{"compound": "Hf(NEtMe)4 adsorbed on fluorinated wurtzite ZnO(10-10), with 11.9 F per nm²", "system": "molecularly adsorbed at 0.50 per nm²", "method": "HSE06-D3//r2SCAN+rVV10", "remark": "not checked against measurements; the surface is metastable, as it has a lower form; a bond of the surface opens", "energy of adsorption, negative when adsorption is favorable [eV]": -2.68}
{"compound": "gas-phase dissociative ionization e⁻ + BCl2(Me-amd) → BCl2 + Me-amd⁺ (rearranged) + 2 e⁻", "system": "Me-amd: N,N'-dimethylacetamidinato", "method": "B2GP-PLYP-D3(BJ)//ωB97X-D3(BJ)", "remark": "not checked against measurements", "0 K thermochemical limit for the reaction [eV]": 13.50}
{"compound": "α-quartz SiO2(0001) with 9.7 geminal silanols per nm²", "system": "etch step (*O)SiF3 + H2(g) → *OH + SiHF3(g) (H2 breaking the last Si-O back bond; once the site has reacted with 1 HF), 1.44 nm² cell", "method": "rev-vdW-DF2//r2SCAN+rVV10", "remark": "not checked against measurements", "reactant adsorption energy (negative if bound) [eV]": -0.09, "ΔE (separated reactants → separated products) [eV]": 0.89, "ΔE (separated reactants → adsorbed products) [eV]": 0.55, "desorption energy E_des of the volatile product [eV]": 0.34}
{"compound": "the reaction BH2N(C(CH3)(NCH3))(CH3)* → BHN(C(CH3)(NCH3))(CH3)* + H* on Cu(111)", "method": "harmonic transition-state theory on RPBE//rev-vdW-DF2", "common logarithm of the rate constant of the back reaction in s⁻¹ per site, at 300 °C and unit coverages": 10.4, "log10 γ at 300 °C, γ = reaction probability per gas-surface collision": -14.2}
{"compound": "monoclinic P21/c Hf₀.₅Zr₀.₅O₂ co-doped with Sc (6.25%) and Ta (6.25%) on the cation sublattice", "system": "stress-free, Hf₁₄Zr₁₄Sc₂Ta₂O₆₄ SQS supercell, one configuration", "method": "r2SCAN meta-GGA", "remark": "not checked against measurements", "ΔE vs. Pca2_1 [meV per formula unit]": -56.1}
{"compound": "gas-phase reaction TeMe(hmds) → TeMe + hmds", "system": "hmds: bis(trimethylsilyl)amido", "method": "a collision-limit estimate on ωB97M(2)//PBE0-D3(BJ)", "remark": "not checked against measurements; spin-orbit coupling is treated only roughly", "upper bound on log10(k∞/s⁻¹) at 200 °C": -7.6, "upper bound on log10(k∞/s⁻¹) at 300 °C": -2.9, "upper bound on log10(k∞/s⁻¹) at 400 °C": 0.5}
{"compound": "amorphous In-Zn oxide (In:Zn = 1:5)", "system": "O atom (bonded to 5 Zn at 1.98 to 2.38 Å), defect-free, quenched sample 1", "method": "r2SCAN with semicore states", "remark": "such values missed their lab check; a learned potential made the glass", "oxygen-17 quadrupolar coupling C_Q [MHz]": -1.96}
{"compound": "amorphous In-Zn oxide (In:Zn = 5:1)", "system": "In atom (neighbours O at 2.08, 2.13, 2.15, 2.18 and 2.21 Å; H at 1.89 Å; nearest metal Zn at 3.13 Å; 1.89 Å from the defect) at an O vacancy holding one H (charge +1; as H on metal; the missing O was bonded to 4 In; nearest metals In at 2.2 Å, In at 2.3 Å, In at 2.5 Å, In at 2.7 Å and Zn at 2.9 Å)", "method": "r2SCAN meta-GGA", "remark": "such values missed their lab check, which had only other elements; a learned potential made the glass", "¹¹⁵In C_Q [MHz]": 145, "EFG asymmetry parameter η": 0.63}
{"compound": "gaseous As(SiH3)", "system": "name: (silyl)arsenic", "method": "B2GP-PLYP-D3(BJ)//ωB97X-D3(BJ)", "remark": "not checked against measurements", "VIE [eV]": 9.11, "AIE (cation rearranges) [eV]": 8.27, "vertical electron affinity [eV]": 1.38, "adiabatic electron affinity (EA_a) [eV]": 1.50, "negative-ion vertical detachment energy [eV]": 1.62}
{"compound": "ZrCl₄ adsorbed on OH-terminated amorphous HfO₂ (6.7 OH nm⁻²)", "system": "molecularly adsorbed at 0.84 per nm²", "method": "HSE06-D3//r2SCAN+rVV10", "remark": "not checked against measurements; one small patch, and a learned potential made the glass; a bond of the surface opens", "energy of adsorption, negative when adsorption is favorable [eV]": -2.93}
{"compound": "dangling bond on a silicon atom with two Si and one O nearest neighbors, in the vicinity of the interface of the Si(001)/SiO₂/HfO₂ stack", "system": "0.6 Å into the Si from interface 1, the upper (001) face of Si against SiO2, total charge 0, reaction: Si• + NH3 → Si-NH2 + H", "method": "RPBE + transition-state theory with a kT/h prefactor", "remark": "one path at one site in one model; the bonds that change differ from those named; the released atom ends up bonded, not free; may include a change elsewhere in the stack; the products have a lower arrangement; not checked against measurements", "base-10 logarithm of the reverse rate constant (s⁻¹) including zero-point energy at 125 °C": 5.9, "base-10 logarithm of the reverse rate constant (s⁻¹) including zero-point energy at 400 °C": 9.0}
{"compound": "hydroxyl-covered monoclinic ZrO₂(1̄11) with a bridging OH density of 4.5 × 10¹⁴ cm⁻²", "system": "F atom (bonded to C; one of 6 alike) of intact adsorbed hexafluoroacetylacetone (enol), surface coverage 0.75 nm⁻²", "method": "r2SCAN on r2SCAN+rVV10 geometries", "remark": "at best metastable, as a reacted form is lower; a bond of the surface opens", "Bader charge on F in the ground state [e]": -0.66, "final-state Bader charge of F, including the core-hole charge [e]": 0.07, "Bader electrons gained by the adsorbate upon core-hole creation (overestimates the charge transfer)": 0.15, "max–min spread in initial-state F 1s chemical shifts among like atoms [eV]": 0.18}
{"compound": "rutile TiO₂ with 2 Al_Ti and 1 V_O per 16-f.u. cell", "system": "most stable configuration found, (110)-oriented film at 50% of the strain needed to lattice-match IrO₂, Cm symmetry, axes of the ideal rutile cell (a ≤ b)", "method": "PBEsol on r2SCAN+rVV10 geometries", "remark": "not checked against measurements; the rutile cell can't hold a distortion that may lower it; for one orientation of the dopants", "mean Z*_aa(Al) [e]": 3.97, "average Born effective charge of Al along the b axis [e]": 3.97, "mean aluminum Born dynamical charge along c [e]": 3.50, "mean Z*_aa(Ti) [e]": 5.56, "average Born effective charge of Ti along the b axis [e]": 5.56, "mean titanium Born dynamical charge along c [e]": 6.65}
{"compound": "monoclinic InGaZnO₄", "space_group": "#10", "system": "Sn(In)-v(Ga) associate, Ga and Zn ordered in rows, charge -1, spin 1/2, on the In site with 6 O at a mean 2.19 Å, about C1 symmetry, nucleus: In with 6 O at 2.13 to 2.31 Å, 4.82 Å from the atom with the most spin", "method": "DD-PBE0 on HSE06 geometries", "¹¹⁵In nuclear quadrupole coupling constant [MHz]": 218, "Voronoi spin population of the atom [electrons]": 0.000}
{"compound": "hexagonal InN", "space_group": "#186", "system": "As on N's site at the inversion domain boundary of the type IDB* on (10-10), q = 0", "method": "PBEsol on r2SCAN geometries", "remark": "not checked against measurements", "segregation energy at the site closest to the fault plane (negative = bound) [eV]": 0.093, "minimum segregation energy among sites near the fault, negative if attractive [eV]": -0.011}
{"compound": "wz-AlN:Mg,Ta with 16.7% Mg and 8.33% Ta as percentages of all cation sites", "system": "(0001) epitaxial film, 0% biaxial strain, alloy modeled by one Al₃₆Mg₈Ta₄N₄₈ SQS", "method": "DFT (PBEsol)", "remark": "the same calculation in r2SCAN+rVV10 missed its lab check", "high-frequency dielectric constant perpendicular to the c axis": 4.98, "ε_∞,∥": 5.29}
{"compound": "bixbyite In2O3", "space_group": "Ia-3", "system": "vacancy of O, charge +1, spin 1/2, about C1 symmetry, nucleus: In with 6 O at 2.17 to 2.28 Å, 3.36 Å from the atom with the most spin", "method": "DD-PBE0 on HSE06 geometries", "remark": "probably depends on the cell's size; the isotropic part lacks core polarization", "A_iso(¹¹⁵In) [MHz]": 169, "axial hyperfine parameter b for indium-115 (with A∥ = a + 2b) [MHz]": 0.63}
{"compound": "amorphous In-Ga-Zn-O (In:Ga:Zn = 2:2:1)", "system": "O atom (bonded to 1 In, 1 Ga and 1 Zn at 1.84 to 2.05 Å) (the lower in coupling of 2 such), pristine, quenched model 6", "method": "LAK on r2SCAN geometries", "remark": "such values missed their lab check; a learned potential made the glass", "oxygen-17 quadrupolar coupling C_Q [MHz]": 4.85}
{"compound": "bare Mo(110)", "system": "C atom (in C6H5S; bonded to H and 2 C, and to Mo of the surface; C-C 1.43 to 1.44 Å, C-surface Mo 2.55 Å; one of 2 alike) of reacted PhSH (split into C6H5S (on Mo) and H (on Mo)), coverage 0.89 per nm²", "method": "r2SCAN+rVV10", "remark": "other products may be lower", "interatomic distance between bonded C and H atoms [Å]": 1.09, "vertical offset Δz from the highest non-H atom of the pre-adsorption surface [Å]": 2.2}
{"compound": "c-BN", "system": "Coᵢ defect", "method": "HSE06 hybrid DFT", "d_min(Co–B), q = +2 [Å]": 1.80, "d_min(Co–B), q = +1 [Å]": 1.76, "d_min(Co–N), q = 0 [Å]": 1.76, "d_min(Co–N), q = -1 [Å]": 1.69}
{"compound": "O in place of one Si atom 1.5 Å below the Si-terminated CoSi2(111) surface", "method": "RPBE on rescaled rev-vdW-DF2 geometries", "remark": "the same calculation in rev-vdW-DF2 missed its lab check on pure metals; the thin clean slab is slightly more stable with its upper planes slid; metastable, as the impurity lies over 1 eV lower away from the site; reference state: in this small cell a structure with slid planes lies lower", "ΔE_seg (this site minus the equivalent site at 6.1 Å depth) [eV]": 0.94}
{"compound": "atomic I adsorbate on the Al₃Ta(110) surface with Al termination", "method": "optB88-vdW//rev-vdW-DF2", "remark": "the same calculation in rev-vdW-DF2 missed its lab check on binding energies", "harmonic-oscillator adsorption free energy at 10 Pa, 200 °C [eV]": -1.93, "harmonic-oscillator adsorption free energy at 10 Pa, 300 °C [eV]": -1.73, "harmonic-oscillator adsorption free energy at 10 Pa, 400 °C [eV]": -1.53}
{"compound": "wurtzite GaN", "space_group": "P63mc", "system": "Re on Ga's site, in its lowest form at each charge", "method": "r2SCAN meta-GGA", "remark": "not checked against measurements", "relaxation volume in charge state +2 with the Fermi level at the valence band maximum [Å^3]": 6.1, "relaxation volume of the defect with charge +2, electron chemical potential at the CBM [Å^3]": 17.5, "slope of defect formation energy vs. (001) biaxial tensile strain, charge state +2, Fermi level at VBM [meV/%]": -194, "strain derivative of the defect formation energy under uniaxial tension along [100], charge state +2, Fermi level at the VBM [meV/%]": -66}
{"compound": "gas-phase addition reaction of MoO₂Cl₂ with CH₄ giving Mo(CH₃O)(OH)Cl₂", "method": "ωB97X-D3(BJ)", "q_Hirshfeld(Mo) in the first reactant [e]": 0.89, "reacting H-C bond distance in reactant 2 [Å]": 1.10, "MBO of the reacting H–C bond in reactant 2": 1.00}
{"compound": "ZnSe", "system": "H(Se) defect, each chemical potential set to the energy per atom of the pure element", "method": "r2SCAN with HSE06 band edges", "remark": "not checked against measurements", "defect formation energy E^f for a mid-gap Fermi level [eV]": 3.04, "thermodynamically stable charge state at E_F = E_VBM + E_g/2 [e]": 1}
{"compound": "amorphous Al₂O₃ with 7.2 F atoms/nm²", "system": "N atom (bonded to N and O) of intact adsorbed N2O, surface coverage 0.90 nm⁻²", "method": "r2SCAN on r2SCAN+rVV10 geometries", "remark": "one small patch, and a learned potential made the glass; the surface is metastable, as it has a lower form", "Bader charge on N in the ground state [e]": -0.11}
{"compound": "the reaction Ru(acac)* + H* → Ru* + Hacac* on Ru(0001)", "system": "Hacac: acetylacetone (enol), acac: acetylacetonate", "method": "harmonic transition-state theory on optB88-vdW//rev-vdW-DF2", "remark": "the same calculation in rev-vdW-DF2 missed its lab check on barriers", "200 °C forward rate constant per site at unit coverages, log10(k/s⁻¹)": -5.1, "300 °C forward rate constant per site at unit coverages, log10(k/s⁻¹)": -1.9, "400 °C forward rate constant per site at unit coverages, log10(k/s⁻¹)": 0.4, "common logarithm of the rate constant of the back reaction in s⁻¹ per site, at 300 °C and unit coverages": 4.8}
{"compound": "MgO(100) (clean surface)", "system": "etch step *OH + *OH → *O + H2O(g) (H2O forming from OH and a neighbouring OH; once the site has reacted with 2 HCl), computational cell spanning 1.41 nm² in the surface plane", "method": "r2SCAN+rVV10", "remark": "the initial surface may have a lower form", "zero-point correction to the reaction energy (to the separated products) [eV]": -0.07}
{"compound": "H interstitial near the Al₂O₃/4H-SiC(0001) interface", "system": "5.2 Å into the 4H-SiC from interface 1, the Si face, (0001), of 4H-SiC against Al2O3, bonded to 1 C + 1 Si at charge +1, bonded to 4 Si at charge -1, Fermi level at the VBM of 4H-SiC, against H2 molecules", "method": "HISS", "remark": "one site in one model; not checked against measurements", "E_f (q = +1) [eV]": 0.35, "E_f (q = 0) [eV]": 3.27, "E_f (q = -1) [eV]": 4.65}
{"compound": "two-atom system of uncharged V and Cs in free space", "system": "projectile: Cs, target: V at rest, energy: lab frame, scattering: classical, potential: repulsive part, state: lowest found", "method": "scalar-relativistic r2SCAN", "remark": "not checked against measurements", "nuclear contribution to the stopping cross section at 361 eV [eV Å²]": 688, "nuclear contribution to the stopping cross section at 1083 eV [eV Å²]": 1260, "nuclear contribution to the stopping cross section at 3609 eV [eV Å²]": 2160, "nuclear contribution to the stopping cross section at 10827 eV [eV Å²]": 3360}
{"compound": "interstitial H near the interface of SiO2 on Si(001)", "system": "7.1 Å into the Si from interface 1, bonded to 2 Si at charge +1, bonded to 1 Si at charge -1", "method": "HISS", "remark": "one site in one model; a metastable level in HSE06; its depth differs with its charge; the same calculation in HSE06 missed its lab check", "E_t − E_v (0/-1), Si [eV]": 0.95}
{"compound": "amorphous ternary oxide containing gallium and zinc in a mole ratio of 1 to 5", "system": "Zn atom (bonded to 4 O; 3.51 Å from the defect) at interstitial H (charge -1; as H on metal; nearest metals Zn at 1.7 Å, Zn at 1.8 Å, Zn at 2.6 Å, Zn at 3.3 Å and Zn at 3.3 Å)", "method": "r2SCAN meta-GGA", "remark": "not checked against measurements; a learned potential made the glass; usually not the lowest form at this charge; without the cell's charged background, about 0.2 eV higher per unit of positive charge; with the core hole its sign may differ", "Zn 1s BE shift (initial state only) vs. mean Zn BE of the defect-free film [eV]": -0.49, "Zn 1s binding energy shift in the initial-state approximation, relative to the same atom without the defect [eV]": -0.03}